Q: What does ωB97M-V/C-PCM//B3LYP-D4 give for the cleavage by F⁻ with NH₄⁺ of the Si–O bond of Si(NH₂)(OH)₂–OSiH₃, a silicon oxynitride cluster, in aqueous medium (associative route in 1 M pre-associated etchant with 3 extra explicit solvent waters) (remark: this method missed its lab check)?
A: The Gibbs energy of the reactant complex relative to the separated reactants (25 °C) is 12.3 kJ/mol, the Gibbs energy of the first transition state relative to the separated reactants (Si-F forms, 25 °C) is 34.4 kJ/mol, the Gibbs energy of the intermediate relative to the separated reactants (adduct, 25 °C) is 18.1 kJ/mol, the Gibbs energy of the second transition state relative to the separated reactants (Si-O breaks, 25 °C) is 56.6 kJ/mol and the Gibbs energy of the product complex relative to the separated reactants (25 °C) is 1.4 kJ/mol.

Task: estimate the ωB97M-V/SMD//B3LYP-D4 result for H₂O₂/HF oxidation of the Ge-H bond in the SiGe cluster model GeH(SiH₃)₂-H, in water (+3 explicit H2O, [preassociated etchant] = 1 M, one-step oxidation) (remark: this method missed its lab check).
Answer: Gibbs energy of the reactant complex relative to the separated reactants (25 °C) 25.9 kJ/mol and Gibbs energy of the product complex relative to the separated reactants (25 °C) -336.5 kJ/mol

Q: What does r2SCAN-D4/SMD//B3LYP-D4 give for the aqueous cleavage of the Sc-O bond of Sc(OH)2(H2O)-OSi(OH)3 (a cluster model of a silicate of Sc) by HF (3 further explicit waters, etchant at 1 mol/L, a path on which the metal first binds the new group) (remark: this method missed its lab check; includes the metal's uptake of water; the metal may hold too few waters; forms with a further bridge, which can be much lower, were left out)?
A: The Gibbs energy of the reactant complex relative to the separated reactants (25 °C) is -69.2 kJ/mol, the Gibbs energy of the first transition state relative to the separated reactants (Sc-F forms, 25 °C) is -44.5 kJ/mol, the Gibbs energy of the intermediate relative to the separated reactants (with the bond whole and a new group other than water on the metal, 25 °C) is -93.1 kJ/mol, the Gibbs energy of the second transition state relative to the separated reactants (Sc-O breaks, 25 °C) is -45.7 kJ/mol and the Gibbs energy of the product complex relative to the separated reactants (25 °C) is -81.2 kJ/mol.

Task: estimate the ωB97M-V/C-PCM//B3LYP-D4 result for the aqueous cleavage of the Si-N bond of SiH3-NHSiH3 (a cluster model of hydrogen-rich nitride or polysilazane) by H3PO4 (3 further explicit waters, etchant at 1 mol/L, associative path) (remark: this method missed its lab check).
Answer: Gibbs energy of the reactant complex relative to the separated reactants (25 °C) 28.1 kJ/mol, Gibbs energy of the intermediate relative to the separated reactants (adduct, 25 °C) 0.7 kJ/mol, Gibbs energy of the second transition state relative to the separated reactants (Si-N breaks, 25 °C) 12.1 kJ/mol and Gibbs energy of the product complex relative to the separated reactants (25 °C) -24.1 kJ/mol

Task: estimate the ωB97M-V/C-PCM//B3LYP-D4 result for the aqueous reaction ZrF₃-OSi(OH)₃ + H₃PO₄ (Zr–O cleavage, Zr silicate cluster model) (plus 3 explicit H2O, etchant conc. 1 M, route beginning with attachment of the incoming group to the metal) (remark: this method missed its lab check; includes the metal's uptake of water; the metal may hold too few waters; forms with a further bridge, which can be much lower, were left out).
Answer: Gibbs energy of the reactant complex relative to the separated reactants (25 °C) -104.5 kJ/mol, Gibbs energy of the first transition state relative to the separated reactants (Zr-O forms, 25 °C) -87.3 kJ/mol, Gibbs energy of the first intermediate relative to the separated reactants (with the bond whole and a new group other than water on the metal, 25 °C) -132.6 kJ/mol, Gibbs energy of the second transition state relative to the separated reactants (H transfer, 25 °C) -114.6 kJ/mol, Gibbs energy of the second intermediate relative to the separated reactants (with the bond whole and a new group other than water on the metal, 25 °C) -109.3 kJ/mol and Gibbs energy of the third transition state relative to the separated reactants (Zr-O breaks, 25 °C) -98.3 kJ/mol

Task: estimate the ωB97M-V/C-PCM//B3LYP-D4 result for the aqueous reaction of water with the SiO₂ model cluster Si(OSiH₃)F₂-OSiH₃ that breaks the Si–O bond (4 additional explicit water molecules, pure water, associative mechanism) (remark: this method missed its lab check).
Answer: Gibbs energy of the reactant complex relative to the separated reactants (25 °C) 33.5 kJ/mol, Gibbs energy of the first transition state relative to the separated reactants (Si-O forms, 25 °C) 48.0 kJ/mol, Gibbs energy of the first intermediate relative to the separated reactants (adduct, 25 °C) 37.4 kJ/mol, Gibbs energy of the second transition state relative to the separated reactants (H transfer, 25 °C) 46.2 kJ/mol, Gibbs energy of the second intermediate relative to the separated reactants (adduct, 25 °C) 42.1 kJ/mol and Gibbs energy of the third transition state relative to the separated reactants (2 H transfers, 25 °C) 55.1 kJ/mol

Task: estimate the ωB97M-V/C-PCM//B3LYP-D4 result for the Si-O bond cleavage of Si(OH)₃-OH by aqueous OH⁻ (1 M etchant, 2 more waters treated explicitly, associative channel) (remark: this method missed its lab check).
Answer: Gibbs energy of the reactant complex relative to the separated reactants (25 °C) -24.5 kJ/mol, Gibbs energy of the first transition state relative to the separated reactants (Si-O forms, 25 °C) 18.3 kJ/mol, Gibbs energy of the intermediate relative to the separated reactants (adduct, 25 °C) -4.0 kJ/mol, Gibbs energy of the second transition state relative to the separated reactants (Si-O breaks, 25 °C) 19.5 kJ/mol and Gibbs energy of the product complex relative to the separated reactants (25 °C) -28.0 kJ/mol

Q: What does ωB97M-V/SMD//B3LYP-D4 give for cleavage of Si–P in Si(OH)₃–PH₂ by HF₂⁻ (aq.), phosphorus-doped Si cluster model (1 M etchant, 3 more waters treated explicitly, associative channel) (remark: this method missed its lab check)?
A: The Gibbs energy of the reactant complex relative to the separated reactants (25 °C) is 8.2 kJ/mol, the Gibbs energy of the first transition state relative to the separated reactants (Si-F forms, 25 °C) is 45.6 kJ/mol, the Gibbs energy of the first intermediate relative to the separated reactants (adduct, 25 °C) is 33.4 kJ/mol, the Gibbs energy of the second transition state relative to the separated reactants (Si-P breaks, 25 °C) is 42.4 kJ/mol, the Gibbs energy of the second intermediate relative to the separated reactants (with the bond broken and a new group on the center, 25 °C) is 25.3 kJ/mol and the Gibbs energy of the third transition state relative to the separated reactants (H transfer, 25 °C) is 31.1 kJ/mol.

Task: estimate the ωB97M-V/SMD//B3LYP-D4 result for the aqueous cleavage of the Sn-O bond of Sn(OH)F2-OSn(OH)3 (a cluster model of SnO2) by F⁻ (3 further explicit waters, etchant at 1 mol/L, a path on which the metal first binds the new group) (remark: this method missed its lab check; includes the metal's uptake of water; the metal may hold too few waters; forms with a further bridge, which can be much lower, were left out).
Answer: Gibbs energy of the reactant complex relative to the separated reactants (25 °C) -129.4 kJ/mol, Gibbs energy of the intermediate relative to the separated reactants (with the bond whole and a new group other than water on the metal, 25 °C) -177.7 kJ/mol, Gibbs energy of the second transition state relative to the separated reactants (Sn-O breaks, 25 °C) -109.2 kJ/mol and Gibbs energy of the product complex relative to the separated reactants (25 °C) -134.4 kJ/mol

Q: What does ωB97M-V/C-PCM//B3LYP-D4 give for the aqueous oxidation of the Si-H bond of SiH(OH)2-H by H2O2 (3 further explicit waters, etchant at 1 mol/L, one-step oxidation) (remark: this method missed its lab check)?
A: The Gibbs energy of the reactant complex relative to the separated reactants (25 °C) is 20.2 kJ/mol, the Gibbs energy of the transition state relative to the separated reactants (Si-O forms, H-O forms, Si-H breaks and O-O breaks, 25 °C) is 127.4 kJ/mol and the Gibbs energy of the product complex relative to the separated reactants (25 °C) is -441.2 kJ/mol.

Task: estimate the ωB97M-V/SMD//B3LYP-D4 result for the aqueous cleavage of the Si-Ge bond of SiH(OH)2-GeH3 (a cluster model of SiGe) by acid hydrolysis with H3O⁺ (3 further explicit waters, etchant at 1 mol/L, direct path with no adduct) (remark: this method missed its lab check; probably too high, as the hydronium must stay beside the bond).
Answer: Gibbs energy of the reactant complex relative to the separated reactants (25 °C) 31.1 kJ/mol, Gibbs energy of the first transition state relative to the separated reactants (Si-O forms, Si-Ge breaks and H transfer, 25 °C) 121.4 kJ/mol, Gibbs energy of the intermediate relative to the separated reactants (with the bond broken and a new group on the center, 25 °C) 97.6 kJ/mol, Gibbs energy of the second transition state relative to the separated reactants (2 H transfers, 25 °C) 98.5 kJ/mol and Gibbs energy of the product complex relative to the separated reactants (25 °C) -56.0 kJ/mol

Task: estimate the ωB97M-V/SMD//B3LYP-D4 result for the aqueous cleavage of the Si-N bond of Si(CH2SiH3)(OH)2-NHSiH3 (a cluster model of SiCN) by F⁻ with NH4⁺ (3 further explicit waters, etchant at 1 mol/L, its parts already together, associative path) (remark: this method missed its lab check).
Answer: Gibbs energy of the reactant complex relative to the separated reactants (25 °C) 21.2 kJ/mol, Gibbs energy of the first transition state relative to the separated reactants (Si-F forms, 25 °C) 48.4 kJ/mol, Gibbs energy of the first intermediate relative to the separated reactants (adduct, 25 °C) 37.2 kJ/mol, Gibbs energy of the second transition state relative to the separated reactants (H transfer, 25 °C) 51.5 kJ/mol, Gibbs energy of the second intermediate relative to the separated reactants (adduct, 25 °C) 25.0 kJ/mol and Gibbs energy of the third intermediate relative to the separated reactants (adduct, 25 °C) 35.7 kJ/mol

Task: estimate the ωB97M-V/SMD//B3LYP-D4 result for the aqueous cleavage of the Sn-O bond of Sn(OH)F2-OSn(OH)3 (a cluster model of SnO2) by OH⁻ (3 further explicit waters, etchant at 1 mol/L, hydrolysis) (remark: this method missed its lab check; includes the metal's uptake of water; the metal may hold too few waters; forms with a further bridge, which can be much lower, were left out).
Answer: Gibbs energy of the reactant complex relative to the separated reactants (25 °C) -216.4 kJ/mol, Gibbs energy of the transition state relative to the separated reactants (Sn-O breaks, 25 °C) -162.8 kJ/mol and Gibbs energy of the product complex relative to the separated reactants (25 °C) -172.5 kJ/mol

Task: estimate the ωB97M-V/C-PCM//B3LYP-D4 result for Zn–Se bond cleavage in Zn(OH)(H₂O)₂-SeH (a cluster model of ZnSe) by HBr in aqueous solution (1 M pre-complexed etchant, +3 explicit H2O, new metal-ligand bond forms first) (remark: this method missed its lab check; includes the metal's uptake of water; the metal may hold too few waters).
Answer: Gibbs energy of the reactant complex relative to the separated reactants (25 °C) -71.2 kJ/mol, Gibbs energy of the first transition state relative to the separated reactants (Zn-Br forms, 25 °C) -65.9 kJ/mol, Gibbs energy of the intermediate relative to the separated reactants (with the bond whole and a new group other than water on the metal, 25 °C) -88.9 kJ/mol, Gibbs energy of the second transition state relative to the separated reactants (Zn-Se breaks, 25 °C) -42.6 kJ/mol and Gibbs energy of the product complex relative to the separated reactants (25 °C) -49.0 kJ/mol

Task: estimate the ωB97M-V/C-PCM//B3LYP-D4 result for the aqueous cleavage of the Si-O bond of Si(NH2)3-OSiH3 (a cluster model of silicon oxynitride) by H3PO4 with H3O⁺ (3 further explicit waters, etchant at 1 mol/L, its parts already together, associative path) (remark: this method missed its lab check).
Answer: Gibbs energy of the reactant complex relative to the separated reactants (25 °C) -23.2 kJ/mol, Gibbs energy of the first transition state relative to the separated reactants (Si-O forms, 25 °C) -3.0 kJ/mol, Gibbs energy of the first intermediate relative to the separated reactants (adduct, 25 °C) -98.3 kJ/mol, Gibbs energy of the second transition state relative to the separated reactants (2 H transfers, 25 °C) -65.1 kJ/mol, Gibbs energy of the second intermediate relative to the separated reactants (adduct, 25 °C) -78.9 kJ/mol and Gibbs energy of the third transition state relative to the separated reactants (Si-O forms and H transfer, 25 °C) -61.4 kJ/mol

Q: What does ωB97M-V/C-PCM//B3LYP-D4 give for the Si–Si bond of the Si cluster SiF₃–SiH₃ oxidized by aqueous H₂O₂ in the presence of F⁻ (3 extra explicit H2O, preassociated etchant at 1 mol/L, multistep oxidation) (remark: this method missed its lab check)?
A: The Gibbs energy of the reactant complex relative to the separated reactants (25 °C) is 23.5 kJ/mol, the Gibbs energy of the first intermediate relative to the separated reactants (adduct, 25 °C) is -29.1 kJ/mol, the Gibbs energy of the second intermediate relative to the separated reactants (adduct, 25 °C) is 21.2 kJ/mol, the Gibbs energy of the third transition state relative to the separated reactants (Si-O forms, Si-Si breaks, O-O breaks and H transfer, 25 °C) is 38.7 kJ/mol and the Gibbs energy of the product complex relative to the separated reactants (25 °C) is -577.3 kJ/mol.

Q: What does PBE0-D3(BJ)/SMD//B3LYP-D4 give for the aqueous cleavage of the Si-O bond of Si(SiH3)3-OH (a cluster model of silicon) by acid hydrolysis with H3O⁺ (1 M etchant, 3 more waters treated explicitly, associative channel) (remark: this method missed its lab check; probably too high, as the hydronium must stay beside the bond)?
A: The Gibbs energy of the reactant complex relative to the separated reactants (25 °C) is 23.6 kJ/mol, the Gibbs energy of the intermediate relative to the separated reactants (adduct, 25 °C) is 79.3 kJ/mol and the Gibbs energy of the product complex relative to the separated reactants (25 °C) is 21.1 kJ/mol.

Q: What does LC-ωPBE-D3(BJ)/SMD//B3LYP-D4 give for the cleavage of the Ge-H bond in GeH(GeH₃)₂-H (Ge cluster model) by aqueous NH₂O⁻ (1 M etchant, 3 more waters treated explicitly, associative channel) (remark: this method missed its lab check)?
A: The Gibbs energy of the reactant complex relative to the separated reactants (25 °C) is 18.9 kJ/mol, the Gibbs energy of the intermediate relative to the separated reactants (adduct, 25 °C) is 74.9 kJ/mol, the Gibbs energy of the second transition state relative to the separated reactants (Ge-H breaks and 2 H transfers, 25 °C) is 125.3 kJ/mol and the Gibbs energy of the product complex relative to the separated reactants (25 °C) is 35.7 kJ/mol.

Task: estimate the PBE0-D3(BJ)/SMD//B3LYP-D4 result for the aqueous cleavage of the Si-H bond of SiH(CH3)2-H (a cluster model of hydrogen-rich SiC or SiCO) by water (3 further explicit waters, in pure water, direct path with no adduct) (remark: this method missed its lab check).
Answer: Gibbs energy of the reactant complex relative to the separated reactants (25 °C) 19.4 kJ/mol, Gibbs energy of the transition state relative to the separated reactants (Si-O forms, Si-H breaks and 4 H transfers, 25 °C) 139.3 kJ/mol and Gibbs energy of the product complex relative to the separated reactants (25 °C) -50.4 kJ/mol

Task: estimate the ωB97M-V/SMD//B3LYP-D4 result for Ge–H oxidation in Ge(SiH₃)₂(OH)–H (SiGe model cluster) by HO₂⁻(aq) (concerted oxidation with 3 additional explicit waters, etchant concentration 1 mol L⁻¹) (remark: this method missed its lab check).
Answer: Gibbs energy of the reactant complex relative to the separated reactants (25 °C) 22.1 kJ/mol and Gibbs energy of the product complex relative to the separated reactants (25 °C) -356.3 kJ/mol

Task: estimate the r2SCAN-D4/SMD//B3LYP-D4 result for wet-chemical oxidation of the Ge-Ge bond in the germanium model cluster Ge(GeH₃)₃-GeH₃ by aqueous H₂O₂ containing F⁻ (+3 explicit H2O, [preassociated etchant] = 1 M, one-step oxidation) (remark: this method missed its lab check).
Answer: Gibbs energy of the reactant complex relative to the separated reactants (25 °C) 23.4 kJ/mol, Gibbs energy of the transition state relative to the separated reactants (2 Ge-O bonds form, Ge-Ge breaks, O-O breaks and H transfer, 25 °C) 121.8 kJ/mol and Gibbs energy of the product complex relative to the separated reactants (25 °C) -301.7 kJ/mol

Q: What does r2SCAN-D4/SMD//B3LYP-D4 give for Si–F bond scission via acid hydrolysis with H₃O⁺(aq) in the post-halogen-etch silicon model cluster Si(SiH₃)₃–F (1 M etchant, +6 explicit H2O, direct reaction, no adduct formed) (remark: this method missed its lab check; probably too high, as the hydronium must stay beside the bond)?
A: The Gibbs energy of the reactant complex relative to the separated reactants (25 °C) is 35.5 kJ/mol, the Gibbs energy of the transition state relative to the separated reactants (Si-O forms, Si-F breaks and 2 H transfers, 25 °C) is 58.7 kJ/mol and the Gibbs energy of the product complex relative to the separated reactants (25 °C) is 39.6 kJ/mol.

Task: estimate the ωB97M-V/SMD//B3LYP-D4 result for the silicon nitride wet-etch step in which water, aided by NH₃, cleaves the Si-N bond of the model cluster Si(NHSiH₃)₂(NH₂)-NH₂ in aqueous solution (1 M etchant, 3 more waters treated explicitly, associative channel) (remark: this method missed its lab check).
Answer: Gibbs energy of the reactant complex relative to the separated reactants (25 °C) 21.8 kJ/mol, Gibbs energy of the first transition state relative to the separated reactants (Si-O forms and H transfer, 25 °C) 72.3 kJ/mol, Gibbs energy of the first intermediate relative to the separated reactants (adduct, 25 °C) 71.0 kJ/mol, Gibbs energy of the second intermediate relative to the separated reactants (adduct, 25 °C) 9.2 kJ/mol and Gibbs energy of the product complex relative to the separated reactants (25 °C) -27.9 kJ/mol

Task: estimate the ωB97M-V/C-PCM//B3LYP-D4 result for Si-H scission in the SiGe cluster model Si(GeH₃)₃-H by H2O, assisted by H₃PO₄, in water (1 M etchant, +3 explicit H2O, direct reaction, no adduct formed) (remark: this method missed its lab check).
Answer: Gibbs energy of the reactant complex relative to the separated reactants (25 °C) 37.8 kJ/mol, Gibbs energy of the transition state relative to the separated reactants (Si-O forms, Si-H breaks and 4 H transfers, 25 °C) 159.5 kJ/mol and Gibbs energy of the product complex relative to the separated reactants (25 °C) -4.0 kJ/mol

Q: What does r2SCAN-D4/SMD//B3LYP-D4 give for the aqueous cleavage of the Al-As bond of AlCl2(H2O)-AsH2 (a cluster model of AlAs) by H3PO4 (3 further explicit waters, etchant at 1 mol/L, a path on which the metal first binds the new group) (remark: this method missed its lab check; includes the metal's uptake of water; the metal may hold too few waters)?
A: The Gibbs energy of the reactant complex relative to the separated reactants (25 °C) is -10.4 kJ/mol, the Gibbs energy of the first transition state relative to the separated reactants (H transfer, 25 °C) is 2.1 kJ/mol, the Gibbs energy of the first intermediate relative to the separated reactants (with the bond whole and no new group other than water on the metal, 25 °C) is -71.8 kJ/mol, the Gibbs energy of the second transition state relative to the separated reactants (Al-O forms, 25 °C) is -22.1 kJ/mol, the Gibbs energy of the second intermediate relative to the separated reactants (with the bond whole and a new group other than water on the metal, 25 °C) is -89.0 kJ/mol and the Gibbs energy of the third transition state relative to the separated reactants (Al-As breaks, 25 °C) is -88.2 kJ/mol.

Q: What does ωB97M-V/SMD//B3LYP-D4 give for the aqueous cleavage of the Si-P bond of SiH2(OH)-PH2 (a cluster model of phosphorus-doped silicon) by water (helped by H3PO4) (1 M etchant, 3 more waters treated explicitly, associative channel) (remark: this method missed its lab check)?
A: The Gibbs energy of the reactant complex relative to the separated reactants (25 °C) is 20.0 kJ/mol, the Gibbs energy of the first transition state relative to the separated reactants (2 H transfers, 25 °C) is 79.8 kJ/mol, the Gibbs energy of the first intermediate relative to the separated reactants (with the bond whole, 25 °C) is 57.9 kJ/mol, the Gibbs energy of the second transition state relative to the separated reactants (Si-O forms, 25 °C) is 72.8 kJ/mol, the Gibbs energy of the second intermediate relative to the separated reactants (adduct, 25 °C) is 37.2 kJ/mol and the Gibbs energy of the product complex relative to the separated reactants (25 °C) is -46.8 kJ/mol.

Q: What does PBE0-D3(BJ)/SMD//B3LYP-D4 give for the aqueous cleavage of the Ge-O bond of Ge(GeH3)2(OH)-OGeH3 (a cluster model of germanium's native oxide) by HF2⁻ (3 further explicit waters, etchant at 1 mol/L, associative path) (remark: this method missed its lab check)?
A: The Gibbs energy of the reactant complex relative to the separated reactants (25 °C) is 18.8 kJ/mol, the Gibbs energy of the first transition state relative to the separated reactants (Ge-F forms and H transfer, 25 °C) is 47.5 kJ/mol, the Gibbs energy of the intermediate relative to the separated reactants (adduct, 25 °C) is 41.9 kJ/mol and the Gibbs energy of the product complex relative to the separated reactants (25 °C) is 27.3 kJ/mol.

Q: What does r2SCAN-D4/SMD//B3LYP-D4 give for the aqueous oxidation of the Si-H bond of Si(SiH3)(OH)2-H (a cluster model of silicon) by H2O2 with HF (3 further explicit waters, etchant at 1 mol/L, its parts already together, multistep oxidation) (remark: this method missed its lab check)?
A: The Gibbs energy of the reactant complex relative to the separated reactants (25 °C) is 5.2 kJ/mol, the Gibbs energy of the first transition state relative to the separated reactants (Si-O forms and 2 H transfers, 25 °C) is 48.2 kJ/mol, the Gibbs energy of the intermediate relative to the separated reactants (adduct, 25 °C) is 48.2 kJ/mol, the Gibbs energy of the second transition state relative to the separated reactants (H-O forms, Si-H breaks, O-O breaks and 2 H transfers, 25 °C) is 51.8 kJ/mol and the Gibbs energy of the product complex relative to the separated reactants (25 °C) is -462.7 kJ/mol.

Q: What does PBE0-D3(BJ)/SMD//B3LYP-D4 give for the Si–N bond-breaking reaction between HF and Si(NH₂)₃-NH₂ (silicon nitride in the cluster approximation) under aqueous conditions (1 M etchant, 2 more waters treated explicitly, associative channel) (remark: this method missed its lab check)?
A: The Gibbs energy of the reactant complex relative to the separated reactants (25 °C) is -8.7 kJ/mol, the Gibbs energy of the first transition state relative to the separated reactants (Si-F forms, 25 °C) is 9.1 kJ/mol, the Gibbs energy of the first intermediate relative to the separated reactants (adduct, 25 °C) is -47.7 kJ/mol, the Gibbs energy of the second intermediate relative to the separated reactants (adduct, 25 °C) is -47.4 kJ/mol, the Gibbs energy of the second transition state relative to the separated reactants (Si-N breaks, 25 °C) is -28.8 kJ/mol and the Gibbs energy of the product complex relative to the separated reactants (25 °C) is -91.1 kJ/mol.

Q: What does r2SCAN-D4/SMD//B3LYP-D4 give for the breaking of the Si-O bond in a cluster model of SiO₂, SiF₃-OSiH₃, by H₃PO₄ with H₃O⁺ participation in the aqueous phase (associative route in 1 M pre-associated etchant with 3 extra explicit solvent waters) (remark: this method missed its lab check)?
A: The Gibbs energy of the reactant complex relative to the separated reactants (25 °C) is 32.2 kJ/mol, the Gibbs energy of the first transition state relative to the separated reactants (Si-O forms, 25 °C) is 43.2 kJ/mol, the Gibbs energy of the first intermediate relative to the separated reactants (adduct, 25 °C) is 23.6 kJ/mol, the Gibbs energy of the second transition state relative to the separated reactants (H transfer, 25 °C) is 37.6 kJ/mol, the Gibbs energy of the second intermediate relative to the separated reactants (adduct, 25 °C) is 37.8 kJ/mol and the Gibbs energy of the product complex relative to the separated reactants (25 °C) is 35.2 kJ/mol.

Q: What does r2SCAN-D4/SMD//B3LYP-D4 give for the aqueous cleavage of the Si-O bond of Si(CH3)(OH)2-OSiH3 (a cluster model of a low-k organosilicate) by F⁻ (6 further explicit waters, etchant at 1 mol/L, associative path) (remark: this method missed its lab check)?
A: The Gibbs energy of the reactant complex relative to the separated reactants (25 °C) is -6.4 kJ/mol, the Gibbs energy of the first transition state relative to the separated reactants (Si-F forms, 25 °C) is 35.9 kJ/mol, the Gibbs energy of the intermediate relative to the separated reactants (adduct, 25 °C) is 32.0 kJ/mol, the Gibbs energy of the second transition state relative to the separated reactants (Si-O breaks, 25 °C) is 52.5 kJ/mol and the Gibbs energy of the product complex relative to the separated reactants (25 °C) is 8.5 kJ/mol.

Q: What does PBE0-D3(BJ)/SMD//B3LYP-D4 give for the aqueous cleavage of the Ge-O bond of Ge(OH)-OGeOH (a cluster model of GeO) by F⁻ (3 further explicit waters, etchant at 1 mol/L, associative path) (remark: this method missed its lab check)?
A: The Gibbs energy of the reactant complex relative to the separated reactants (25 °C) is 22.0 kJ/mol, the Gibbs energy of the first intermediate relative to the separated reactants (adduct, 25 °C) is 4.3 kJ/mol, the Gibbs energy of the second transition state relative to the separated reactants (2 H transfers, 25 °C) is 16.7 kJ/mol, the Gibbs energy of the second intermediate relative to the separated reactants (adduct, 25 °C) is 6.2 kJ/mol, the Gibbs energy of the third transition state relative to the separated reactants (2 H transfers, 25 °C) is 12.1 kJ/mol and the Gibbs energy of the third intermediate relative to the separated reactants (adduct, 25 °C) is 2.4 kJ/mol.